According to PET-MAD-S 1.6 (machine-learned potential), substitutional B on the C site in Lu₆ZnSnC₂ (P4/mmm) (1 in 6) has a substitutional energy of 1.5 eV.
According to PBE+D3(BJ), substitutional Cu on the Pd site in palladium disulfide (PdS₂) (Pbca) (1 in 8) has a substitutional energy of 0.6 eV.